{"formula": "FeLaSrBaO6", "sg": "F-43m", "xc": "WC", "remark": "not the ground state", "total magnetic moment per atom [μB per atom]": 0.3}
{"formula": "CrLaF6", "sg": "Fm-3m", "case": "(001) slab, 12.6 Å film", "xc": "HSE12s", "total magnetic moment per atom [μB per atom]": 0.4}
{"formula": "Co2IrW", "sg": "Cmcm", "case": "(001) slab, 8.3 Å film", "xc": "GGA-PBEsol", "total magnetic moment per atom [μB per atom]": 0.3}
{"formula": "CoZnTe2O6", "sg": "P2_1/c", "xc": "PBEsol+SOC", "total magnetic moment per atom [μB per atom]": 0.3}
{"formula": "WCrVMnO8", "sg": "Cmm2", "xc": "HSE", "total magnetic moment per atom [μB per atom]": 0.7}
{"formula": "NiGaSnSiO6", "sg": "R3", "xc": "HSE", "remark": "doubtful: the run may have ended in a false, metastable or unconverged electronic or spin state", "total magnetic moment per atom [μB per atom]": 0.1}
{"formula": "VCrRbCl6", "case": "(11-20) surface slab, about 9 Å thick", "xc": "GGA-PBEsol", "total magnetic moment per atom [μB per atom]": 0.7}
{"formula": "NiCoMo", "sg": "P3m1", "case": "(11-20) slab, 6.5 Å film", "xc": "vdW-DF-cx", "total magnetic moment per atom [μB per atom]": 0.3}
{"formula": "V2UO6", "sg": "P-31m", "xc": "HSE", "total magnetic moment per atom [μB per atom]": 0.4}
{"formula": "HfVAu4", "sg": "P4/mmm", "case": "(110) surface, 9.8 Å film", "xc": "r²SCAN", "total magnetic moment per atom [μB per atom]": 0.4}
{"formula": "ordered MnAl0.5Ga2.5", "sg": "C222", "xc": "GGA-PBEsol", "total magnetic moment per atom [μB per atom]": 0.5}
{"formula": "TbAgTe2", "sg": "P-421m", "xc": "DFT-LDA", "remark": "not the ground state", "total magnetic moment per atom [μB per atom]": 1.5}
{"formula": "Zn3CrZr4", "sg": "P4/mmm", "case": "(110) slab, 11.6 Å film", "xc": "HSE", "total magnetic moment per atom [μB per atom]": 0.1}
{"formula": "Ni3Pd3Co", "sg": "R3m", "case": "(11-20) slab, 5.2 Å film", "xc": "r²SCAN", "total magnetic moment per atom [μB per atom]": 0.8}
{"formula": "Ti2VSn", "sg": "P4/mmm", "case": "(110) surface, 4.7 Å film", "xc": "HSE03", "total magnetic moment per atom [μB per atom]": 0.8}
{"formula": "VRhSb", "sg": "F-43m", "case": "(110) surface, 10.6 Å film", "xc": "GGA-PBEsol", "total magnetic moment per atom [μB per atom]": 0.3}